DFT results

K2Pb3(CO3)3F2 (space group #194); r2SCAN+rVV10; B/G: 2.51; longitudinal sound velocity: 3.93 km s⁻¹; shear sound velocity: 2.00 km s⁻¹; mean sound velocity vm: 2.25 km s⁻¹; Debye characteristic temperature: 274 K; κ_min: 0.74 W/m-K
Sr2Pd2Si (space group #15); r2SCAN meta-GGA; closest Pd–Si contact distance: 2.51 Å; closest Sr–Pd contact distance: 3.14 Å
UIrGe (space group #62); r2SCAN meta-GGA; maximum spin moment within an atomic sphere: 1.94 μB; ΔE (lowest non-altermagnetic order minus lowest altermagnetic order): -75 meV per magnetic atom [measured: ordered moment = 0.36 μB (TiNiSi type, single crystal, for U, neutron diffraction)]
C11H11ClFeSi (space group #9); r2SCAN with spin–orbit coupling; r2SCAN gap with SOC: 3.19 eV
La2AsN (space group P2/c); r2SCAN+rVV10; calculated direct gap Eg^dir: 0.58 eV
Tm2CdS4 (space group Fd-3m); GW (G₀W₀@r2SCAN) (remark: 4f levels left out); calculated direct gap Eg^dir: 2.79 eV; Z factor at the valence band edge: 0.77; QP renormalization factor Z_CBM: 0.81 [measured: band gap = 2.4 eV (spinel)]
ZrCuSn2 (space group P4/nmm); r2SCAN meta-GGA; average Bader volume of Zr: 16.1 Å³; average Bader volume of Cu: 14.9 Å³; average Bader volume of Sn: 24.6 Å³
(NH4)2NaInF6 (space group #225); r2SCAN meta-GGA; electric field gradient (EFG) Vzz at sodium nuclei: 0.00 ×10²¹ V/m²; electric field gradient (EFG) Vzz at indium nuclei: 0.00 ×10²¹ V/m²; electric field gradient (EFG) Vzz at nitrogen nuclei: 0.00 ×10²¹ V/m²; electric field gradient (EFG) Vzz at hydrogen nuclei: 3.22 ×10²¹ V/m²; H quadrupolar asymmetry parameter ηQ: 0.00; H quadrupolar coupling magnitude: 0.222 MHz
ScPtSi3 (space group #65); r2SCAN meta-GGA; bare conduction-electron plasma energy Ep: 4.12 eV; minimum Drude plasma frequency over polarization directions: 2.46 eV; lowest-energy plasmon: 18.27 eV; absorptance averaged over the solar spectrum in the opaque limit: 46 %; daylight transmittance of a 10 nm film: 27 %; spectral width of the indefinite-permittivity range: 0.00 eV
ScCoNiSn (space group F-43m); r2SCAN meta-GGA; closest Co–Sn contact distance: 2.70 Å; closest Sc–Co contact distance: 2.70 Å; closest Sc–Ni contact distance: 2.70 Å
MgFeAl9 (space group #194); r2SCAN meta-GGA; maximum spin moment within an atomic sphere: 0.72 μB
ZrAsH (space group #187); r2SCAN meta-GGA; H 1s orbital occupancy per atom: 1.1; band center ε_1s − EF of occupied H states: -5.50 eV
Th2SbN2 (space group I4/mmm); r2SCAN meta-GGA (remark: metallic, and in good metals electrons carry most of the heat); B/G: 2.06; longitudinal sound velocity: 3.76 km s⁻¹; shear sound velocity: 2.04 km s⁻¹; mean sound velocity vm: 2.28 km s⁻¹; Debye characteristic temperature: 239 K; κ_min: 0.54 W/m-K
Ca2Ir2AlSn3 (space group Cm); r2SCAN meta-GGA; reflectance at 450 nm: 42 %; reflectance at 550 nm: 46 %; reflectance at 633 nm: 48 %; reflectance at 650 nm: 50 %
CoNi2IrAl4 (space group R-3m); r2SCAN meta-GGA; Al 3p orbital occupancy per atom: 2.3; band center ε_3p − EF of occupied Al states: -4.89 eV
AgMgF4 (space group #14); r2SCAN meta-GGA; ΘCW: 0.12 K